DFT results

Sc2MnPd (P4/mmm) / r2SCAN / L* (CIELAB colour) 73 / CIELAB a* 7 / CIELAB yellow-blue coordinate b* 13 / chroma C* 15
Ac3Al4Si6 (P-3m1) / r2SCAN / L* (CIELAB colour) 72 / CIELAB a* -1 / CIELAB yellow-blue coordinate b* -2 / chroma C* 2
Mg3Pt2Ag (P4/mmm) / r2SCAN / L* (CIELAB colour) 86 / CIELAB a* 3 / CIELAB yellow-blue coordinate b* 5 / chroma C* 6
La4Pd12Cu (Im-3m) / r2SCAN / L* (CIELAB colour) 75 / CIELAB a* -3 / CIELAB yellow-blue coordinate b* -1 / chroma C* 3
Pd3Pt2Au3 (Immm) / r2SCAN / L* (CIELAB colour) 84 / CIELAB a* 1 / CIELAB yellow-blue coordinate b* 5 / chroma C* 5
CaIr3B2 (P6/mmm) / r2SCAN / L* (CIELAB colour) 73 / CIELAB a* -2 / CIELAB yellow-blue coordinate b* 2 / chroma C* 3
SrPd2Ag2Al (Cmmm) / r2SCAN / L* (CIELAB colour) 83 / CIELAB a* 4 / CIELAB yellow-blue coordinate b* 7 / chroma C* 8
Pt2AuZn2 (P4/mbm) / r2SCAN / L* (CIELAB colour) 82 / CIELAB a* 0.00 / CIELAB yellow-blue coordinate b* 5 / chroma C* 5